With HSE06, we obtain for the (101) surface of Ca9In4 in I4/m (4.9 Å film) (remark: doubtful: it includes the strain energy of another functional's geometry) a specific surface energy of 0.54 J m⁻².
Calculations on the (001) monoclinic ZnCaP surface in C2/m (slab thickness = 18.8 Å) with PBEsol yield an ionization energy of 2.97 eV.
With MS-PBEl, we obtain for the (010) orthorhombic ZnFe5 surface in Cmmm (slab thickness = 11.8 Å) a net spin moment of 2.13 Bohr magnetons per atom.
Calculations on hexagonal Ga2MnMg6 in P-62m with r2SCAN (remark: not the ground state) yield a volume of 19.7 Å3/atom.
Calculations on orthorhombic AuRuNb in Cmcm with MACE-MPA-0 (machine-learned potential) yield a ΔHf of -0.11 eV atom⁻¹.
With PET-OMat-S+D3(BJ) (machine-learned potential), we obtain for a neutral Se vacancy (site 3 of 3) in Zr2TiSe6 in P-3m1 (36-atom cell, from the pure elements) a defect formation energy of 3.36 eV.
Calculations on the (110) orthorhombic copper germanium selenide surface in Cmc2_1 (slab thickness = 11.7 Å) with OFR2 yield an EA of 4.32 eV.
With rVV10, we obtain for a neutral Se vacancy (site 2 of 2) in Mo3VS6Se2 in Cm (24-atom cell) a N(E) within ~0.4 eV of EF of 0.406 states/eV per atom.
Calculations on Pd-site Ag (Ag(Pd)) in monoclinic NiPdScSi3 in C2/m (sublattice concentration 1/8) with r2SCAN+SOC yield a N(E) within ~0.4 eV of EF of 0.370 states/eV per atom.
Calculations on a neutral missing Hf atom (V(Hf)) (site 3 of 3) in trigonal Ti2Hf3S2Se8 in P3m1 (45-site supercell) with r2SCAN+D3(BJ) yield an average outward displacement of the defect's nearest neighbors of 0.419 angstrom and a greatest distance moved by any host atom of 0.867 angstrom.
With WC, we obtain for the (010) monoclinic Pt3Co4Rh surface in C2/m (slab thickness = 4.0 Å) (remark: doubtful: it includes the strain energy of another functional's geometry) a specific surface energy of 2.71 J m⁻².
Calculations on the (110) tetragonal Ru5ZrSc4 surface in P4/mmm (slab thickness = 9.0 Å) with r2SCAN yield a specific surface energy of 2.14 J m⁻².
Calculations on the (001) tetragonal AlMo4S8 surface in I-4m2 (slab thickness = 4.8 Å) with HISS (remark: doubtful: this k-mesh is coarse for a metal) yield an ionization energy of 5.72 eV.
With r2SCAN, we obtain for a neutral S antisite on the Cd site (S(Cd)) (next to 4 S) in trigonal Cd2SSe in P3m1 (32-site supercell) an average outward displacement of the defect's nearest neighbors of -0.016 angstrom and a greatest distance moved by any host atom of 0.117 angstrom.
Calculations on tetragonal Ga2SiSe in I-42d with MACE-MPA-0 (machine-learned potential) yield a Voigt–Reuss–Hill shear modulus of 23.11 GPa, a Hill-averaged Young's modulus of 60.65 GPa, a C11 of 77.69 GPa, a C12 of 44.21 GPa, a C13 of 42.12 GPa and a C33 of 72.18 GPa.
Calculations on Be substituting for Pb (site 2 of 2) in Pb3O4 in Pbam (1 in 12) with vdW-DF3-opt1 yield a substitutional energy of -1.68 eV.